Calculated properties

* HfTiSnSe6 (space group Cm, #8): HSE06+D3 calculated band gap 0.81 eV
* TiMnRh2 (space group P4/mmm), (110) surface, 4.3 Å film: DFT-HSE06 maximum spin magnetic moment on a single atom 4.327 μ_B
* Ca4AuZn (space group P4/mmm, #123), (110) facet, 10.3-Å-thick slab: DFT-HSE06 (remark: doubtful: it includes the strain energy of another functional's geometry) γ_surf 0.57 J/m2
* Y3NiIn5, thin film exposing the (10-10) face, around 13 Å in thickness, indices relative to the ordered structure's axes, outermost In exchanged for Tl: DFT (LDA) workfunction 3.84 eV
* CuInO3 (space group R3m), (11-20) surface, 8.5 Å film: DFT-r2SCAN (remark: doubtful: the cells may differ in a second way, such as a distortion that only some of them made, so their differences needn't come from the stated change) CBM depth below vacuum 5.66 eV
* tetragonal KNbO3, Ru-for-Nb substitution, 1 out of 8: WC calculated energy gap between occupied and unoccupied states 0.406 eV
* Mo2Ru3Co2 (space group P3m1, #156), W-for-Mo substitution (site 2 of 4), 25% W-doped: DFT-PBEsol (remark: doubtful) net μ_spin per cell 4.137 μ_B
* CoPt4 (space group R-3m, #166): PET-OMat-S (machine-learned potential) bulk modulus 218 GPa
* Sc6MnAs2 (space group P-62m, #189), (10-10) facet, 18.7-Å-thick slab: DFT-r2SCAN γ_surf 1.10 J/m2
* Ti6Co7 (space group R-3m, #166), (10-11) facet, 4.0-Å-thick slab: DFT-r2SCAN (remark: doubtful) workfunction 3.74 eV
* Bi2Ge3O9 (space group P63/m): GW (G0W0@r2SCAN) calculated widest gap in the density of states around E_F 5.226 eV, calculated energy gap between occupied and unoccupied states 5.226 eV
* CuGeAsS (space group R3m, #160): DFT-r2SCAN density of states N(E) averaged over approximately E_F ± 0.4 eV 0.092 states/eV per atom
* Pb3SSe2 (space group C2/c, #15), Te-for-S substitution, 1 out of 6: SevenNet-l3i5 (machine-learned potential) energy of substitution 0.34 eV
* MgPtPdAu (space group Pmmm, #47), neutral Pd on the Pt site, 32-atom host supercell: DFT-PBEsol density of states N(E) averaged over approximately E_F ± 0.4 eV 0.612 states/eV per atom
* ScFe3 (space group R-3m): MACE-MPA-0 (machine-learned potential) polycrystalline shear modulus in the Voigt-Reuss-Hill approximation 68.28 GPa, Young's modulus (Voigt–Reuss–Hill average) 172.2 GPa, stiffness matrix element C11 209.3 GPa, stiffness matrix element C12 74.09 GPa, stiffness matrix element C13 71.48 GPa, stiffness matrix element C33 228.9 GPa
* YRhAuAg (space group Pmmm, #47), Pt-for-Au substitution, 1 out of 8: PBEsol+DMFT largest long-lived d-shell local moment in the paramagnetic state 0.037 μ_B, max. d-shell μ_inst 1.137 μ_B
* Co3Ni (space group Pmmn, #59): DFT-r2SCAN E_f -0.04 eV/atom
* CrMo2CN2 (space group P-6m2): PET-OMat-S (machine-learned potential) (remark: without LO-TO splitting) top zone-centre optical mode 642 1/cm
* WVS3Se (space group P3m1), neutral Se interstitial, 36-atom cell, from the pure elements: PET-OMat-S (machine-learned potential) (remark: doubtful: it includes the strain energy of another functional's geometry) ΔE_f 2.27 eV
* CaTiSb2 (space group R3m), Sc substituting for Ca, 1 in 7: PET-OMAD-S (machine-learned potential) energy of substitution 0.28 eV
* TiCo3 (space group I4/mmm, #139), (100) facet, 7.1-Å-thick slab: WC (remark: doubtful) net spin moment 0.70 μB per atom
* Bi2Te3 (space group Pnma, #62), nanosheet, layer number N = 1: r2SCAN+D3(BJ) (remark: doubtful) electron effective mass 0.13 mₑ
* SrGa4O7 (space group C2/c, #15), Hg-for-Ga substitution (site 1 of 2), 1 out of 8: PBE0 calculated widest gap in the density of states around E_F 2.531 eV, calculated energy gap between occupied and unoccupied states 2.066 eV, net μ_spin per cell 1 μ_B, maximum spin magnetic moment on a single atom 0.242 μ_B
* Ge7Si4C3 (space group R3m, #160), neutral missing Si atom (site 4 of 4), relative to the pure elements, supercell of 42 atoms: DFT-PBEsol ΔE_f 1.93 eV
* TiRh3, thin film exposing the (111) face, approx. thickness 13 Å, Ir instead of the outermost Rh: DFT-PBEsol density of states N(E) averaged over approximately E_F ± 0.2 eV 1.022 states/eV per atom
* MgYRh4Sb2 (space group R-3m), (11-20) surface, 4.4 Å film: DFT-r2SCAN workfunction 3.50 eV
* Ag3Al5 (space group P2/m), neutral Ag-on-Al antisite (next to 3 Ag and 9 Al), 32-atom cell, Ag-rich: DFT-r2SCAN ΔE_f 0.13 eV
* MnFeSi (space group P-62m, #189), (10-10) facet, 5.5-Å-thick slab: DFT-HSE06 net spin moment 1.95 μB per atom
* SrAu2Zn2 (space group I4/mmm, #139), (100) facet, 4.2-Å-thick slab: r2SCAN+D3(BJ) density of states N(E) averaged over approximately E_F ± 0.2 eV 0.394 states/eV per atom
* VSn2TaTe5Se3 (space group Pm, #6): HSE06+D3(BJ) calculated band gap 0.00 eV
* Sc3ZrCo8 (space group R3m, #160), neutral missing Co atom (site 2 of 4), 36-atom host supercell: DFT-r2SCAN mean radial displacement of the defect's first coordination shell (positive outward) 0.016 angstrom, max. displacement of host atoms 0.059 angstrom
* Co4Ni3 (space group P63/m, #176), (0001) facet, 7.9-Å-thick slab: DFT-HSE06 net spin moment 1.49 μB per atom